DFT results

compound, space group, case, theory, remark, result, observed
Pt(100)/MgO/NiO/MgO under 1.5% tensile strain, -, -, VASP (PBE+U), -, electronic work function φ 3.43 eV; ordering energy ΔE 66.3 meV; ideal work of separation 0.693 J/m^2, -
Bi2AuTe5, R-3m, -, r2SCAN+rVV10, -, net magnetic moment μ 0.00 μB/atom, -
BaCl2·H2O, Pnma, -, G0W0 from r2SCAN, -, lowest direct QP gap from one-shot GW starting from r2SCAN 8.23 eV; r2SCAN-based G0W0 direct–fundamental gap difference 0.00 eV, -
"4H-SiC, doped with 10^17.5 cm⁻³ Al, grown at 1400 °C with anion share 1", -, -, HSE06 defect energies in mass action, -, log₁₀(p/cm⁻³) 16.71; chemical potential excess over saturation -1.00 eV, -
Ba2IrPt, P-3m1, -, r2SCAN meta-GGA, the magnetic order is undecided, maximum on-site magnetic moment 0.27 μ_B; J_s 0.03 T; unsigned degree of spin polarisation at E_F 27 %; min(E_non-FM) − E_FM -0.4 meV per magnetic atom, -
"4H-GaN layer (d = 30 µm, doping N = 2·10¹⁵ cm⁻³)", -, -, Golden-rule ionisation rates on PBE orbitals with energies corrected to HSE06, -, hole ionization threshold 4.31 eV, -
3R-Lu2CCl2, -, -, r2SCAN+rVV10, -, mass density 7.18 g/cm3; energy above the lowest-energy combination of other phases -51 meV/atom; cohesive energy 5.78 eV/atom, -
tetrapalladium sulfide, P-421c, (100)-oriented surface, RPBE, -, RPBE adsorption energy of O 1.21 eV; RPBE adsorption energy of O relative to that of OOH -2.25 eV; DFT-RPBE OOH adsorption energy 3.46 eV, -
ThOCl2, R3m, -, r2SCAN+rVV10, -, formation energy from the elements -3.20 eV/atom, ThOCl2 (Pbam): formation enthalpy = -1232.2 kJ/mol (298 K)
"CuI:Li (35% CuBr, [Li] = 10^17.5 cm⁻³, growth temperature 250 °C, anion share 1)", -, -, VASP (PBEsol with hybrid band edges), -, log₁₀(p/cm⁻³) 18.64; thermal ionisation energy of the acceptor 0.181 eV; common logarithm of the compensating charge per cubic centimetre 17.61, -
rhombohedral perovskite lanthanum gallate, -, -, "r2SCAN with spin-orbit coupling, ΔSCF scaled to measurement", -, A-band excitation energy of Bi(III) 4.22 eV, -
Zr6Ir7Ga16, Fm-3m, -, r2SCAN meta-GGA, -, mean atomic volume 16.2 Å^3/atom, -
HfBeBi, P4/nmm, -, r2SCAN+rVV10, the magnetic order is undecided, maximum on-site magnetic moment 0.15 μ_B; J_s 0.06 T; unsigned degree of spin polarisation at E_F 15 %; min(E_non-FM) − E_FM 0.0 meV per magnetic atom, -
ZnBeS2, P-4m2, -, r2SCAN meta-GGA, -, mean atomic volume 16.9 Å^3/atom, -
CaPb2TeO6, P21/c, -, r2SCAN meta-GGA, -, mean atomic volume 14.5 Å^3/atom, -
"4H-SiC, doped with 10^19.95 cm⁻³ Al and 10^19.8 cm⁻³ Ge, grown at 2200 °C with anion share 0.9", -, -, VASP (PBEsol), "in holes, at the solubility limit", log10 of the maximum achievable doping in cm⁻³ 20.69, -
rhombohedral germanium telluride, -, -, vdW-DF3-opt2, -, net magnetic moment μ 0.00 μB/atom, -
Hf2SnN MAX phase, P63/mmc, (10-13)-oriented surface, r2SCAN meta-GGA, -, surface energy per unit area 1.38 J/m^2, -
MgZnS2, I-42d, -, r2SCAN meta-GGA, -, mean atomic volume 21.1 Å^3/atom, -
"SnS with Na impurities at 10^18.75 cm⁻³, grown at 480 °C under conditions corresponding to 1 on a scale from anion-poor (0) to anion-rich (1)", -, -, our DFT code (r2SCAN), -, log₁₀(p/cm⁻³) 20.00; thermal ionisation energy of the acceptor 0.00141 eV; common logarithm of the compensating charge per cubic centimetre 12.83; chemical potential excess over saturation -0.378 eV, -
CsLiO, Cmce, -, optB86b-vdW, -, mass density 4.40 g/cm3; energy above the lowest-energy combination of other phases 25 meV/atom, -
AcAuPb, F-43m, -, r2SCAN meta-GGA, -, net magnetic moment μ 0.00 μB/atom, -
SrAgSb, P4/nmm, (001)-oriented surface, r2SCAN+rVV10, -, WF 2.20 eV, -
U2W3Si4, P21/c, (010)-oriented surface, r2SCAN meta-GGA, -, surface energy per unit area 2.07 J/m^2, -